Compound & System & Method & Remark & Result \\
\hline
cubic LaPd$_3$(100)/cubic SnTe(100) interface & - & r2SCAN+rVV10 & this method failed a lab check: work of separation & work of separation 1.89 J/m² \\
hexagonal LaSeF(0001)/rhombohedral YOF(0001) interface & - & r2SCAN+rVV10 & - & work of separation 0.57 J/m²; shortest distance across 2.34 Å; interface dipole 1.13 eV \\
hexagonal MnTe(0001)/tetragonal BaSe$_3$(100) interface & - & r2SCAN+rVV10 & - & work of separation 1.22 J/m²; shortest distance across 2.61 Å; interface dipole 0.83 eV \\
cubic Fe$_4$N(110)/hexagonal Ti$_5$Si$_3$(10$\bar{1}$0) interface & - & r2SCAN+rVV10 & - & work of separation 4.98 J/m²; shortest distance across 2.34 Å; contact potential 0.35 eV \\
orthorhombic PdSe$_2$(001) contacted by cubic Pt(100) & - & r2SCAN+rVV10 with HSE06 band edges & this method failed a lab check: a barrier's change between two metals on one substrate & hole barrier 0.34 eV \\
YAlO$_3$(001)/Au(111) interface & - & r2SCAN+rVV10 & - & spacing 2.24 Å \\
β-AlGaO$_3$/β-(Al$_x$Ga$_{1-x}$)$_2$O$_3$ (x = 0.25) interface, coherently strained to ($\bar{2}$01)-oriented β-Ga$_2$O$_3$ & - & a dielectric-dependent hybrid with spin–orbit coupling & - & electron barrier from the first layer into the second -0.492 eV; calculated first layer's gap 6.054 eV; calculated second layer's gap 5.409 eV \\
In0.4375Al0.0625Ga0.5P/Ge on Ge(110) & - & HSE06 with spin–orbit coupling & - & hole barrier from the first layer into the second -1.027 eV; calculated first layer's gap 2.050 eV; calculated second layer's gap 0.716 eV \\
crystalline Ti$_3$HfC$_4$ gate on HfO$_2$, with 2 interfacial O atoms per nm² & - & r2SCAN with HSE06 band edges & a learned potential made the glass; doubtful & hole barrier 4.462 eV \\
As in place of Ge at the interface of NiGe(212) on Ge(001) & 1.55×10¹⁴ per cm² & hybrid DFT (HSE06) & the contact is strongly strained; an idealized interface; the same calculation in r2SCAN failed its lab check & energy relative to the main interface site (in place of Ge, in the interior of Ge) 0.93 eV; energy relative to the main interface site (in place of Ge, in the third atomic layer of Ge) 0.20 eV; energy relative to the main interface site (in place of Ge, in the first atomic layer of Ge) 0.00 eV; energy relative to the main interface site (in place of Ge, in the interior of NiGe) 0.27 eV \\
BeCo on an α-Ga$_2$O$_3$(11$\bar{2}$0) substrate & - & r2SCAN with HSE06 band edges & this method failed its lab check & electron barrier -0.09 eV; hole barrier 4.71 eV \\
monoclinic CoGe(100)/hexagonal Nb$_3$Te$_4$(11$\bar{2}$0) interface & - & r2SCAN+rVV10 & - & work of separation 1.67 J/m²; shortest distance across 2.45 Å; contact potential 0.10 eV \\
ZnSe$_{1-x}$Te$_x$ (x = 0.125)/Ge interface, coherently strained to (110)-oriented Ge & - & HSE06 with spin–orbit coupling & - & hole barrier from the first layer into the second -1.278 eV; calculated first layer's gap 2.082 eV; calculated second layer's gap 0.716 eV \\
tetragonal Sr$_2$ZnN$_2$(110) contacted by tetragonal Ta$_3$B$_2$(100) & - & r2SCAN+rVV10 with HSE06 band edges & this method failed a lab check: a barrier's change between two metals on one substrate & electron barrier 0.02 eV; hole barrier 1.60 eV \\
TaSi$_2$ on a CdSe(0001) substrate & - & r2SCAN with HSE06 band edges & this method failed a lab check: a barrier's change between two contacts on one III–V crystal; this method failed a lab check: a barrier's change between two nitrides or other such compounds on Si or Ge & electron barrier -0.22 eV; hole barrier 1.63 eV \\
MgO(110)/Mo(110) interface & - & r2SCAN+rVV10 & - & spacing 2.27 Å \\
Ru2Si on Si(110), with segregated Bi & - & DFT (r2SCAN) & - & interface energy 0.02 J/m² \\
film of cubic AlAs(100) on cubic ZnSe(100), lattice match 2 & - & r2SCAN+rVV10 with dielectric-dependent hybrid r2SCAN band edges & this method missed its lab check & conduction offset (film less substrate) -0.27 eV \\
In$_x$Al$_{1-x}$As (x = 0.125)/Al$_{0.625}$Ga$_{0.375}$As$_{0.9375}$Sb$_{0.0625}$ interface, coherently strained to (001)-oriented GaAs & - & HSE06 with spin–orbit coupling & - & electron barrier from the first layer into the second 0.134 eV; hole barrier from the first layer into the second -0.222 eV; calculated first layer's gap 1.869 eV; calculated second layer's gap 1.781 eV \\
cubic Cu(110)/rhombohedral RbIO$_3$(11$\bar{2}$0) interface & - & r2SCAN+rVV10 & - & shortest distance across 1.96 Å; interface dipole 0.85 eV \\
Nb$_2$AlC on a Si(110) substrate & - & DFT (r2SCAN) & - & interface energy 0.30 J/m² \\
Ga$_{0.8}$Hf$_{0.2}$O$_{1.6}$ on a 4H-SiC substrate & - & DFT (r2SCAN) & a learned potential made the glass & insulator density 5.862 g/cm³; insulator's optical permittivity 3.481 \\
tetragonal CuPN$_2$(110) contacted by monoclinic NbSb$_2$(10$\bar{1}$) & - & r2SCAN+rVV10 with HSE06 band edges & this method failed a lab check: a barrier's change between two metals on one substrate & electron barrier 2.13 eV; hole barrier 1.16 eV \\
cubic VH$_2$(111)/tetragonal HfO$_2$(001) interface & - & r2SCAN+rVV10 & this method failed a lab check: work of separation & work of separation 0.93 J/m² \\
epitaxial SrF$_2$/Si(111) interface & - & r2SCAN+rVV10 & an idealized interface; not checked against measurements & inverse interface capacitance with relaxed ions 5.9 m²/F; added equivalent oxide thickness with relaxed ions 2.0 Å \\
trigonal CaO$_2$H$_2$(0001)/cubic CaTe(100) interface & - & r2SCAN+rVV10 & - & work of separation 0.37 J/m²; shortest distance across 2.40 Å; interface dipole -1.86 eV \\
hexagonal Cr$_2$AlC(10$\bar{1}$0)/cubic GaN(110) interface & - & r2SCAN+rVV10 & this method failed a lab check: work of separation & work of separation 1.44 J/m² \\
I41/amd YSi2(001) on P42/mnm FeF2(001) & - & r2SCAN+rVV10 & - & shortest distance across 2.23 Å; interface dipole 0.88 eV \\
trigonal Co$_2$AlSi$_2$(11$\bar{2}$0)/cubic GaP(110) interface & - & r2SCAN+rVV10 & this method failed a lab check: work of separation & work of separation 1.82 J/m² \\
P63mc CdSe(10-10) on P2/c MgWO4(11-1) & - & r2SCAN+rVV10 with HSE06 band edges & - & valence offset (film less substrate) 2.75 eV; conduction offset (film less substrate) -0.61 eV \\
CoAl(110) on BP(110) (zinc blende structure) & - & r2SCAN+rVV10 with HSE06 band edges & - & electron barrier 1.13 eV \\
Os$_3$Hf gate on SiO$_2$ & - & DFT (r2SCAN) & a learned potential made the glass & effective work function 4.063 eV; work function of the parted electrode 3.905 eV \\